Simulation summary

Co<sub>3</sub>Si<sub>2</sub> [R-3m, rhombohedral]; r2SCAN meta-GGA; lowest zone-center optical phonon frequency (negative if imaginary) 134.5 cm⁻¹
Sr<sub>2</sub>MgSb<sub>2</sub> [Cmc2<sub>1</sub>, orthorhombic]; DFT-LDA (remark: doubtful: it includes the strain energy of another functional's geometry); E<sub>f</sub> -1.0 eV atom⁻¹
Cd3MgS2Se2 [R3m]; PET-OMat-S (machine-learned potential); incompressibility 49 GPa
Au4H4SeS3 [Cm]; PET-OMat-S+D3(BJ) (machine-learned potential); incompressibility 22 GPa
ordered Cd<sub>0.75</sub>Hg<sub>0.25</sub>Se<sub>0.5</sub>Te<sub>0.5</sub> [P3m1, trigonal]; HSE06 hybrid DFT; CBM effective mass 0.08 m_e
SrZrP<sub>2</sub>O<sub>8</sub> [C2/m, monoclinic]; r2SCAN meta-GGA (remark: without LO-TO splitting); highest phonon wavenumber at q = 0 (without LO–TO splitting) 1205 cm⁻¹
Ba<sub>4</sub>Ca<sub>3</sub>ScSb<sub>4</sub> [I-42m, tetragonal]; DFT (PBEsol); E<sub>f</sub> -0.8 eV atom⁻¹
TaCu<sub>2</sub> [I4/mmm, tetragonal]; BEEF-vdW; lowest zone-center optical phonon frequency (negative if imaginary) 132.2 cm⁻¹